First-principles data

Q: What does r2SCAN give for ordered PbZnSe<sub>1.5</sub>Te<sub>0.5</sub> in No. 5 (remark: doubtful)?
A: The hole eff. mass (directional harmonic avg.) is 0.594 mₑ.

Q: What does GLLB-SC give for Ba<sub>2</sub>AsI in No. 166 (remark: doubtful)?
A: The hole eff. mass (directional harmonic avg.) is 1.575 mₑ.

Task: estimate the r2SCAN result for Y2ScAlN4 in Pmmm.
Answer: hole eff. mass (directional harmonic avg.) 0.351 mₑ

Task: estimate the PBEsol result for Pb<sub>7</sub>S<sub>2</sub>Se<sub>3</sub>Te<sub>2</sub> in No. 160.
Answer: hole eff. mass (directional harmonic avg.) 0.764 mₑ

Q: What does WC give for the magnesium titanium oxide MgTiO<sub>3</sub> in No. 36?
A: The hole eff. mass (directional harmonic avg.) is 1.629 mₑ.

Q: What does MGGAC give for ordered MgS<sub>0.5</sub>Se<sub>0.25</sub>Te<sub>0.25</sub> in No. 8 (remark: doubtful)?
A: The hole eff. mass (directional harmonic avg.) is 0.719 mₑ.

Task: estimate the r2SCAN result for ordered AgIn<sub>0.5</sub>Al<sub>0.5</sub>SSe in No. 5 (remark: doubtful).
Answer: hole eff. mass (directional harmonic avg.) 0.613 mₑ

Q: What does r2SCAN give for the potassium silver tin chloride KAgSnCl<sub>6</sub> in No. 149 (remark: doubtful)?
A: The hole eff. mass (directional harmonic avg.) is 3.401 mₑ.

Task: estimate the r2SCAN result for the cesium rhodium sulfide CsRhS<sub>2</sub> in No. 166.
Answer: hole eff. mass (directional harmonic avg.) 1.059 mₑ

Task: estimate the optB86b-vdW result for Li<sub>2</sub>BaAsP in No. 107 (remark: doubtful: the gap is so narrow that the bands may be inverted).
Answer: hole eff. mass (directional harmonic avg.) 0.430 mₑ

Q: What does r2SCAN give for LiHfPtAl intermetallic in No. 216?
A: The hole eff. mass (directional harmonic avg.) is 0.697 mₑ.

Q: What does PBEsol give for Cd<sub>3</sub>PbSeTe<sub>3</sub> in No. 160?
A: The hole eff. mass (directional harmonic avg.) is 0.473 mₑ.

Task: estimate the vdW-DF-C09 result for CdHgZnSe3 in Cc (remark: doubtful: the gap is so narrow that the bands may be inverted).
Answer: hole eff. mass (directional harmonic avg.) 0.071 mₑ

Q: What does GFN1-xTB (tight binding) give for ordered AgI<sub>0.25</sub>Cl<sub>0.75</sub> in No. 221?
A: The hole eff. mass (directional harmonic avg.) is 0.551 mₑ, the Voigt–Reuss–Hill shear modulus is 11.45 GPa, the isotropic Young's modulus in the Voigt–Reuss–Hill (VRH) scheme is 32.22 GPa, the ω<sub>max</sub>(Γ) of the simulation cell is 165.4 cm-1, the isotropic Poisson ratio (VRH) is 0.407 and the longitudinal sound velocity v<sub>l</sub> (polycrystalline) is 3.546 km/s.

Task: estimate the PBEsol result for ordered K<sub>0.5</sub>Na<sub>0.5</sub>TaO<sub>3</sub> in No. 225 (remark: doubtful).
Answer: hole eff. mass (directional harmonic avg.) 1.526 mₑ

Q: What does vdW-DF3-opt1 give for Ag<sub>3</sub>NbS<sub>2</sub>TeSe in No. 8?
A: The hole eff. mass (directional harmonic avg.) is 0.572 mₑ.

Q: What does LDA give for the beryllium zinc bromide BeZnBr<sub>4</sub> in No. 23 (remark: doubtful)?
A: The hole eff. mass (directional harmonic avg.) is 3.752 mₑ.

Q: What does r2SCAN give for perovskite MgGeO<sub>3</sub> in No. 62 (remark: doubtful)?
A: The hole eff. mass (directional harmonic avg.) is 1.817 mₑ.

Q: What does PBEsol give for the cesium sodium mercury selenide CsNaHgSe<sub>2</sub> in No. 119?
A: The hole eff. mass (directional harmonic avg.) is 0.242 mₑ, the Voigt–Reuss–Hill shear modulus is 12.11 GPa, the isotropic Young's modulus in the Voigt–Reuss–Hill (VRH) scheme is 30.60 GPa, the elastic constant C<sub>11</sub> is 47.76 GPa and the elastic constant C<sub>12</sub> is 11.82 GPa.

Task: estimate the PBEsol+D3(BJ) result for BeCd<sub>3</sub>Se<sub>2</sub>Te<sub>2</sub> in No. 42.
Answer: hole eff. mass (directional harmonic avg.) 0.211 mₑ

Q: What does r2SCAN give for Al<sub>3</sub>PO<sub>7</sub> in No. 160?
A: The hole eff. mass (directional harmonic avg.) is 2.755 mₑ.

Q: What does r²SCAN+rVV10 give for the lithium strontium selenide Li<sub>2</sub>SrSe<sub>2</sub> in No. 164?
A: The hole eff. mass (directional harmonic avg.) is 0.553 mₑ.

Task: estimate the rev-vdW-DF2 result for Cu<sub>2</sub>ZnSiS<sub>2</sub>Se<sub>2</sub> in No. 42.
Answer: hole eff. mass (directional harmonic avg.) 0.360 mₑ

Task: estimate the r2SCAN result for ordered In<sub>0.6</sub>Al<sub>0.4</sub>P in No. 44.
Answer: hole eff. mass (directional harmonic avg.) 0.282 mₑ

Q: What does r2SCAN give for ordered AlAs<sub>0.2</sub>Sb<sub>0.8</sub> in No. 8?
A: The hole eff. mass (directional harmonic avg.) is 0.224 mₑ.

Task: estimate the optPBE-vdW result for the lithium titanium ruthenium arsenide LiTiRuAs in No. 216.
Answer: hole eff. mass (directional harmonic avg.) 0.789 mₑ, Voigt–Reuss–Hill shear modulus 60.07 GPa, isotropic Young's modulus in the Voigt–Reuss–Hill (VRH) scheme 158.3 GPa, elastic constant C<sub>11</sub> 189.4 GPa and elastic constant C<sub>12</sub> 122.6 GPa

Task: estimate the MS1 result for Ba2IrH5 in I4mm (remark: doubtful).
Answer: hole eff. mass (directional harmonic avg.) 1.716 mₑ

Task: estimate the r²SCAN+D3(BJ) result for ordered SiTe<sub>0.5</sub>S<sub>1.5</sub> in No. 8 (remark: doubtful).
Answer: hole eff. mass (directional harmonic avg.) 1.844 mₑ

Q: What does LAK give for the beryllium osmium germanide BeOsGe in No. 107?
A: The hole eff. mass (directional harmonic avg.) is 0.259 mₑ.

Q: What does r2SCAN give for Ca<sub>2</sub>As<sub>3</sub>PN<sub>8</sub> in No. 1?
A: The hole eff. mass (directional harmonic avg.) is 1.422 mₑ, the ω<sub>max</sub>(Γ) of the simulation cell is 1046 cm-1 and the mixing energy relative to CaP<sub>2</sub>N<sub>4</sub> and CaAs<sub>2</sub>N<sub>4</sub> in the Cc structure is 11.3 meV per atom.

Task: estimate the HSE06 result for Cs4Br3I in Cmmm (remark: doubtful).
Answer: hole eff. mass (directional harmonic avg.) 2.189 mₑ

Q: What does PBEsol give for the lithium zinc scandium selenide LiZn<sub>2</sub>ScSe<sub>4</sub> in No. 121 (remark: doubtful)?
A: The hole eff. mass (directional harmonic avg.) is 1.081 mₑ.